[HSE06, of the electrons alone, at long wavelengths] INaO₆Pb₂ (space group Fm3̄m): birefringence = 0.000, real part of the refractive index = 2.116